| Formula | Case | Theory | Result |
|---|---|---|---|
| NH adsorbed on bare Co(0001) | coverage 1.19 per nm², intact | r2SCAN+rVV10 | shortest bond length between an N atom of the adsorbate and an Co atom of the surface 1.86 Å; maximum adsorption-induced N–H bond length change -0.025 Å |
| HN(CH3)2 adsorbed on the Co/Si-terminated CoSi2(110) surface | - | rev-vdW-DF2 | closest N(ads)–Co(surf) contact 2.11 Å; C–N bond length in the adsorbate 1.48 Å |
| CH3NH2 adsorbed on the Co/Si-terminated CoSi(100) surface | - | rev-vdW-DF2 | closest N(ads)–Co(surf) contact 2.02 Å; C–H bond length in the adsorbate 1.10 Å; C–N bond length in the adsorbate 1.48 Å; N–H bond length in the adsorbate 1.03 Å |